Calculated properties

Task: estimate the DFT (PBE) result for the zirconium vanadium nitride ZrVN2 (Pmmm, orthorhombic) (+1.12% shear deformation between [001] and [010]).
Answer: density of states within about 0.4 eV of the Fermi level 0.371 states/eV per atom, largest spin moment on one atom 1.761 μB, energy relative to the unstrained cell 0.544 meV/atom and shear stress 1.423 GPa